Calculated properties

AlI on the Al/Rh-terminated (110) surface of RhAl at an initial P coverage of 7.9 atoms nm⁻² (1.01 nm² cell) was studied in rev-vdW-DF2 (remark: the surface itself rearranges; the layer rearranges into a lower form than its reference; the search may have missed a lower arrangement of the layer), where its shortest adsorbate-to-substrate Al–P bond distance equals 2.41 Å, its shortest adsorbate-to-substrate Al–Rh bond distance equals 2.59 Å, its shortest bond from adsorbate Al to surface Al equals 2.86 Å and its Al-I bond length of the adsorbed species equals 2.53 Å.